SrCa₂CoF₈ [No. 10] was studied in HSE06 hybrid DFT, where its largest sphere-integrated Co moment magnitude equals 2.73 Bohr magnetons.

Within r2SCAN+U, MgCr₂Sb₂(PO₄)₄ [No. 2] is found to have a depth of the opposite-spin VBM below the overall VBM of 1.47 eV and an opposite-spin CBM relative to the overall CBM of 0.09 eV.

Within r2SCAN meta-GGA, KNaCeF₆ [No. 147] is found to have a formation energy per atom of -3.63 eV/atom.

La₄NiAg [No. 11] was studied in r2SCAN meta-GGA, where its bulk modulus B equals 33 GPa.

Within r2SCAN meta-GGA, MgHf₄Zr₅ [No. 123] is found to have a theoretical density of 8.64 g/cm³.

CaLa₂Cu₂ [No. 127] was studied in r2SCAN meta-GGA, where its unscreened free-electron (Drude) plasma energy equals 2.94 eV, its unscreened plasma energy (minimum over polarisation directions) equals 2.83 eV, its lowest plasmon energy ħω_pl equals 10.78 eV, its localized surface plasmon resonance quality factor −ε1/ε2 at 633 nm equals 0.72, its solar energy absorption of an opaque layer equals 38 % and its light transmittance τv of a 10 nm layer equals 40 %.

Within r2SCAN meta-GGA, TiRhCuIn [No. 216] (remark: metallic, and in good metals electrons carry most of the heat) is found to have a K/G of 4.23, a P-wave velocity VP of 4.89 km/s, a shear sound velocity of 2.07 km/s, a Debye sound velocity vD of 2.34 km/s, a T_Debye of 281 K and a minimum lattice contribution to the thermal conductivity of 0.81 W/(m K).

Within r2SCAN meta-GGA, Mg₂AuIn₂ [No. 139] is found to have a N(EF) of 0.35 per eV per atom.

CoVSe₄ [No. 31] was studied in r2SCAN+rVV10, where its Co-3d N(EF) per eV per Co atom equals 0.13, its V-3d N(EF) per eV per V atom equals 0.71 and its Se-4p N(EF) per eV per Se atom equals 0.20.

Ni₉Pt₂Cu [No. 123] was studied in r2SCAN meta-GGA, where its Ni-3d N(EF) per eV per Ni atom equals 1.18, its Pt-5d N(EF) per eV per Pt atom equals 0.57 and its Cu-3d N(EF) per eV per Cu atom equals 0.26.

Tl₂CdGeTe₄ [No. 121] was studied in r2SCAN+rVV10, where its basal-plane hole effective mass equals 0.33 m0 and its m*h,∥c equals 1.9 m0.

Within r2SCAN meta-GGA, V2RuGa [Immm] is found to have a second-order elastic constant C44 of 74.9 GPa, a second-order elastic constant C55 of 132 GPa and a second-order elastic constant C66 of 107 GPa.

Within r2SCAN shifted to the HSE06 gap, CuAu2PS4 [P1] is found to have a long-wavelength index of refraction of 2.81, a high-frequency dielectric constant of 7.90, a n at 589 nm of 3.13, a Δn(λ → ∞) of 0.201, an optical anisotropy Δn (589 nm) of 0.195 and a direct-transition absorption onset at α = 1 × 10⁴ cm⁻¹ of 2.38 eV.

Within r2SCAN meta-GGA, double perovskite Sr₂EuRuO₆ is found to have a Bader volume averaged over Sr sites of 16.6 Å³, a Bader volume averaged over Eu sites of 14.5 Å³, a Bader volume averaged over Ru sites of 9.8 Å³ and a Bader volume averaged over O sites of 13.8 Å³.

Within r2SCAN meta-GGA, Ca₂Ni₁₆Ga [No. 160] is found to have a Bader volume averaged over Ca sites of 12.1 Å³, a Bader volume averaged over Ni sites of 12.5 Å³ and a Bader volume averaged over Ga sites of 12.0 Å³.

K2GeSi3O9 [P63/m] was studied in r2SCAN meta-GGA, where its ΔE_hull equals 0.0 meV atom⁻¹, its E_coh equals 5.67 eV/atom and its theoretical density equals 3.33 g/cm³.

Within r2SCAN meta-GGA, Mg₂Ir₅AlSi₂ [No. 127] is found to have an Ir-5d N(EF) per eV per Ir atom of 0.38, an Al-3p N(EF) per eV per Al atom of 0.19 and a Si-3p N(EF) per eV per Si atom of 0.11.

Within r2SCAN+rVV10 shifted to the HSE06 gap, RbTl₂PbBr₅ [No. 71] is found to have a refractive index n along [100] at λ = 589 nm of 2.16, a refractive index n along [010] at λ = 589 nm of 2.12 and a refractive index n in the crystallographic c direction at λ = 589 nm of 2.24.

Ta₃MnB₇ [No. 63] was studied in r2SCAN meta-GGA, where its average net Bader charge per Ta atom equals 1.54 e, its average net Bader charge per Mn atom equals 0.52 e and its average net Bader charge per B atom equals -0.73 e.

C₂₂H₃₀N₁₂NiO₈ [No. 2] was studied in r2SCAN+rVV10, where its number of electrons in occupied 3d states per Ni atom equals 8.3, its occupied Ni 3d band center relative to the valence band maximum equals -1.70 eV, its number of electrons in occupied 2p states per C atom equals 2.6, its occupied C 2p band center relative to the valence band maximum equals -6.05 eV, its number of electrons in occupied 2p states per O atom equals 4.8 and its occupied O 2p band center relative to the valence band maximum equals -4.73 eV.

Within r2SCAN meta-GGA, SrMg3In9 [C2/m] is found to have a volume per atom of 25.8 A^3/atom.

Ca2Sn [P63/mmc] was studied in r2SCAN meta-GGA, where its bulk resistivity times mean free path along the axis where the product is largest equals 124 ×10⁻¹⁶ Ω m².

Within r2SCAN meta-GGA, SrCa2MgAg4 [R-3m] is found to have a Bader volume averaged over Sr sites of 21.0 Å³, a Bader volume averaged over Ca sites of 14.9 Å³, a Bader volume averaged over Mg sites of 8.7 Å³ and a Bader volume averaged over Ag sites of 35.0 Å³.

Within r2SCAN meta-GGA, InCr₅S₈ [No. 1] is found to have an electric field gradient Vzz at In of 4.56 ×10²¹ V/m², an EFG asymmetry parameter η at the In site of 0.55, an In quadrupolar coupling magnitude of 85.1 MHz and a max. NQR freq. (In) of 13.8 MHz.

Within r2SCAN meta-GGA, Ca₂AgGe [No. 225] (remark: elastically unstable) is found to have a second-order elastic constant C11 of 45.8 GPa, a second-order elastic constant C12 of 49.6 GPa and a second-order elastic constant C44 of 36.3 GPa.

PbEu₂S₃ [No. 164] was studied in r2SCAN+rVV10, where its computed band gap Eg equals 0.00 eV.

Within r2SCAN+rVV10, CsTlIn₂Br₈ [No. 82] is found to have an occupied In 5s band center relative to the valence band maximum of -5.61 eV, a number of electrons in occupied 5p states per In atom of 1.4, a number of electrons in occupied 4p states per Br atom of 5.4 and an occupied Br 4p band center relative to the valence band maximum of -1.10 eV.

Sc₅Ru₃ [No. 193] was studied in r2SCAN meta-GGA, where its CIELAB lightness equals 80, its color coordinate a* equals 1, its b* value equals -1 and its chroma C* equals 1.

Within r2SCAN meta-GGA, La₂Au₄Zn₅ [No. 69] is found to have a shear modulus of 36.0 GPa, a Young's modulus of 96.1 GPa, a Poisson's ratio of 0.33, a theoretical density of 10.4 g/cm³, a K of 96.6 GPa and a universal anisotropy of 0.10.

Na₂Pd₃In [No. 166] was studied in r2SCAN meta-GGA, where its bulk resistivity times mean free path along the axis where the product is largest equals 19.1 ×10⁻¹⁶ Ω m².

Within r2SCAN meta-GGA, CsLiSO3·2H2O [Cm] is found to have a second-order elastic constant C11 of 43.6 GPa, a second-order elastic constant C12 of 11.6 GPa, a second-order elastic constant C13 of 16.5 GPa, a second-order elastic constant C22 of 70.8 GPa, a second-order elastic constant C23 of 17.7 GPa and a second-order elastic constant C33 of 39.0 GPa.

Within r2SCAN+U, K₂Mn(SO₄)₂·2H₂O [No. 2] is found to have a Curie–Weiss temperature of -8.6 K.